Calculated properties

With DFT-PBEsol, we obtain for CoCu11 [C2/m] a density of states within about 0.4 eV of the Fermi level of 0.519 states/eV per atom, a spin polarisation near the Fermi level of -35.98 %, a shear modulus (Hill average) of 62.08 GPa, a Young's modulus (Hill average) of 166.2 GPa, a largest spin moment on one atom of 1.249 μB and a Poisson's ratio (Hill average) of 0.339.
With DFT-r2SCAN, we obtain for I4 K1 Rb3 [Cmmm, No. 65] a lowest optical phonon at the zone centre (negative if imaginary) of 25.67 cm⁻¹.
With DFT-r2SCAN, we obtain for C1 In1 Nb1 Ta1 [P-3m1, No. 164] a volume of 16 Å³/atom.
Calculations on Au1 Co3 In5 Sn3 [Cm, No. 8] with DFT-r2SCAN yield a volume of 20 Å³/atom.